Computed values

DFT-PBEsol predicts that interstitial F in β-Ga2O3 in C2/m (charge -1) has an on-site force constant of F (softest direction) of 6.8 eV/Å², an on-site force constant of F (intermediate direction) of 12.1 eV/Å² and an on-site force constant of F (stiffest direction) of 14.1 eV/Å².

DFT-r2SCAN gives InP (F-43m) with Si on 3.7% of the In sites (7.3×10²⁰ cm⁻³) (periodic array of neutral dopants, at the undoped r2SCAN+rVV10 lattice, no spin-orbit coupling) (remark: the same calculation in HSE06 missed its lab check; the band is ill-defined at some k-points; the Fermi level is uncertain; the sampled k-points may miss some valleys) a Fermi level above the valence band edge of 1.915 eV and a rise of the absorption edge of 0.926 eV.

PBEsol on r²SCAN+rVV10 geometries gives an unsupported (110) nanosheet comprising 6 cationic layers of t-HfO<sub>2</sub> (P42/nmc) (Miller indices based on a 3.6 × 3.6 × 5.2 Å unit cell, replacement of 3 O with 2 N, 1 such per 26 Å² cell on each surface) (remark: not checked against measurements; it may have no barrier to the lower form; the bare film was held to its symmetry; only metastable) an energy change from the bare film (per 3 O replaced by 2 N, taking up NH3 and giving off H2O, negative if favorable) of 4.279 eV.

r²SCAN+rVV10 gives an F atom (bonded to W, and to 2 Mo of the surface; one of 2 alike) of intact adsorbed WF6 on clean Mo(110) (adsorbed at a surface density of 0.89 × 10¹⁴ per cm²) (remark: partly dissociated, with a bond stretched by over 18%; at best metastable, as a reacted form is lower) a bond length F-W of 2.25 Å, a shortest bond length F-Mo (to the surface) of 2.23 Å, a longest bond length F-Mo (to the surface) of 2.32 Å and a height above the adsorbate-free surface's top heavy atom of 1.8 Å.

rev-vdW-DF2 predicts that the dissociation of Mo(NH)(CO)<sub>2</sub>* into Mo(NH)(CO)* and CO* on Mo/N-terminated β-Mo<sub>2</sub>N(001) (remark: this method missed its lab check) has an activation barrier from the adsorbed reactant of 0.48 eV.

DFT-r2SCAN gives an O vacancy in a stack of monoclinic HfO2(001) between TaN(001) electrodes (4.4 Å from the electrode's outer plane at interface 1, in the monoclinic HfO2, at a site bonded to 3 Hf, 7.5×10¹³ per cm²) (remark: one site in one model; unstable Bader basins) a number of Bader electrons that the electrode gains from the defect of -0.02.

r²SCAN+rVV10//rev-vdW-DF2 predicts that the chlorine adatom on the TiSi (210) facet terminated by Si (axis convention b < c < a) (remark: the same calculation in rev-vdW-DF2 missed its lab check on binding energies) has a harmonic free energy of adsorption at 10 Pa (200 °C) of -2.79 eV, a harmonic free energy of adsorption at 10 Pa (300 °C) of -2.59 eV and a harmonic free energy of adsorption at 10 Pa (400 °C) of -2.39 eV.

DFT-PBEsol predicts that the band of the symmetric Si-H stretch of SiH3 bonded to Si (one mode per cell) at the reacting site after the step SiH4(g) → SiH3* + H* (at an adatom and the nearest rest atom (bare Si and bare Si)) on clean Si(111)-2×2 with adatoms (1.5 nm² cell) (remark: the product may have lower forms) has a mean length of the stretching bonds of 1.501 Å.

transition-state theory with Eckart tunneling on PW6B95-D3(BJ)//ωB97X-D3(BJ) predicts that the gas-phase ligand exchange Cu(acac)2 + SiH3N(CH3)2 → Cu(N(CH3)2)(acac) + SiH3OC(CH3)(CHC(CH3)(O)) (acac: acetylacetonate) (remark: not checked against measurements) has a log10 of the rate constant in cm³ molecule⁻¹ s⁻¹ (100 °C, high-pressure limit) of -25.6, a log10 of the rate constant in cm³ molecule⁻¹ s⁻¹ (200 °C, high-pressure limit) of -23.5, a log10 of the rate constant in cm³ molecule⁻¹ s⁻¹ (300 °C, high-pressure limit) of -22.2 and a log10 of the rate constant in cm³ molecule⁻¹ s⁻¹ (400 °C, high-pressure limit) of -21.2.

PBEsol ΔSCF on r²SCAN+rVV10 geometries predicts that a Si atom (in Cl4Si2; bonded to 3 Cl and Si) of the adsorbed product of the step O-Si(SiCl3)Cl2* + H → O-Si(SiCl3)Cl* + HCl (earlier: Si2Cl6 binds at O-H and loses Cl as HCl; SiCl3 = trichlorosilyl) on α-cristobalite SiO2(101) with 4.9 single silanols per nm² (coverage 0.61 per nm²) (remark: not checked against measurements; the product may have lower forms) has a core-level Si 2p3/2 binding-energy shift (relative to Si bonded to 3 Cl and Si in gaseous Si2Cl6) of -0.83 eV.

RPBE + transition-state theory with r²SCAN vibrations gives a missing Hf atom (V<sub>Hf</sub>) in HfSi<sub>2</sub> in Cmcm, no. 63 (remark: the same calculation in r2SCAN missed its lab check on diffusion in compounds; a lower path may exist) a log10 of the defect's own diffusion coefficient in cm²/s at 300 °C (along c) of -43.9.

LAK on r²SCAN geometries gives a Zn atom (neighbours O at 1.90, 1.99, 2.01 and 2.02 Å; nearest metal In at 2.97 Å; 4.32 Å from the defect) at an O vacancy (charge +1; the missing O was bonded to 1 In and 2 Zn; nearest metals In at 1.9 Å, Zn at 2.4 Å, Zn at 2.7 Å, Ga at 3.2 Å and Ga at 3.4 Å) in reduced-density amorphous InGaZnO<sub>4</sub> (ρ = 4.75 g cm⁻³) (remark: not checked against measurements; a learned potential made the glass; the isotropic part lacks core polarization; this form is never the stable one in HSE06) an isotropic ⁶⁷Zn hyperfine coupling of 21.1 MHz, a principal ⁶⁷Zn hyperfine value (smallest in size) of 20.3 MHz, a principal ⁶⁷Zn hyperfine value (middle in size) of 20.6 MHz and a principal ⁶⁷Zn hyperfine value (largest in size) of 22.4 MHz.

r²SCAN+rVV10 gives the reaction HCl(g) → HCl(surface, split or whole) on hydroxylated anatase TiO2(001), with 4.7 terminal OH per nm², after adsorbing 0.8 HCl per nm² (1.28 nm² cell) (remark: not checked against measurements; a rebuilt layer, which a real surface needn't reach) a mean reaction energy (from zero up to this coverage) of -1.06 eV.

RPBE + harmonic transition-state theory on rescaled rev-vdW-DF2 geometries and vibrations predicts that hydrogen ingress at the Al/Rh-terminated (110) face of RhAl (H areal density 1.3 nm⁻², initial state: most stable surface site, final state: most stable subsurface site no deeper than 2.15 Å, no tunneling) (remark: not checked against measurements) has a log10 of the rate constant in s⁻¹ (200 °C) of -0.1, a log10 of the rate constant in s⁻¹ (300 °C) of 2.2 and a log10 of the rate constant in s⁻¹ (400 °C) of 3.9.

DFT-PBEsol gives polar Pca2₁ Hf<sub>0.5</sub>Zr<sub>0.5</sub>O<sub>2</sub> containing Gd on 6.25% of cation sites together with compensating O-site vacancies on 1.56% of O sites (uniform switching with polar-spacer interchange, (111) film, ε<sub>biax</sub> = 0%, one quasirandom Hf<sub>15</sub>Zr<sub>15</sub>Gd<sub>2</sub>O<sub>63</sub> cell) (remark: not checked against measurements) a switching barrier of 45.6 meV per formula unit, an energy of the reversed state relative to the start, with the dopants left in place of 18.2 meV per formula unit and a spontaneous polarization (half the charge switched along c) of 48.8 μC/cm².

r²SCAN+rVV10//rev-vdW-DF2 predicts that SiH<sub>3</sub>CH<sub>3</sub>(a) → CH<sub>3</sub>(a) + SiH<sub>3</sub>(a), NiSi(111), Ni/Si termination (remark: the same calculation in rev-vdW-DF2 missed its lab check) has an activation barrier from the adsorbed reactant of 1.28 eV and an energy of the transition state relative to the gas-phase reactant of 0.86 eV.